Calculated properties

r2SCAN predicts that polar orthorhombic (Pca21) ZrO2 with Ca on 6.25% of the cation sites and W on 6.25% of the cation sites (stress-free, one quasi-random Zr28Ca2W2O64 cell) (remark: not checked against measurements) has a lattice constant a of 5.290 angstrom, a cell length b of 5.079 angstrom and a unit-cell parameter c of 5.107 angstrom. PBEsol gives Mg/Si co-doped zinc-blende GaN (8.33% Mg and 8.33% Si, as fractions of cation sites) (stress-free, one quasi-random Ga40Mg4Si4N48 cell) (remark: not checked against measurements) a lattice constant a of 4.485 angstrom. Experiment gives BN (F-43m) a = 3.616 Å (cubic, 300 K). r2SCAN gives zinc-blende BN an a of 3.613 angstrom. HSE06 gives wurtzite GaN with 33.3% Mg and 16.7% Nb on the cation sublattice (stress-free, one quasi-random Ga24Mg16Nb8N48 cell) (remark: not checked against measurements) a lattice constant a of 3.305 angstrom and a unit-cell parameter c of 5.202 angstrom. PBEsol predicts that Al0.67Sc0.33N in the sodium chloride structure with Ca occupying 18.8% of the cation positions and 6.25% of the N positions left vacant to balance the charge (stress-free, one quasi-random Al23Sc16Ca9N45 cell) (remark: not checked against measurements) has a lattice constant a of 4.436 angstrom. LDA predicts that HfO2:C (Pca2₁, C on 3.12% of cation sites) (stress-free, one quasi-random Hf31CO64 cell) (remark: not checked against measurements) has a lattice constant a of 5.180 angstrom, a cell length b of 4.983 angstrom and a unit-cell parameter c of 5.001 angstrom. PBEsol gives rutile-structured TiO2 ((110) film at -0.5% biaxial strain, space group Imma, the ideal rutile cell's axes a ≤ b) (remark: not checked against measurements; its symmetry isn't settled) an a of 4.588 angstrom, a unit-cell dimension b of 4.588 angstrom, a c-axis length of 2.924 angstrom, a V_cell/Z of 30.78 Å3 and a maximum lattice angle deviation from 90° of 0.5 °. PBEsol gives polar orthorhombic (Pca21) Hf0.5Zr0.5O2 with N on 6.25% of the anion sites and compensating vacancies on 3.12% of the O sites (stress-free, one quasi-random Hf16Zr16O58N4 cell) (remark: not checked against measurements) a lattice constant a of 5.203 angstrom, a cell length b of 5.058 angstrom and a unit-cell parameter c of 5.073 angstrom.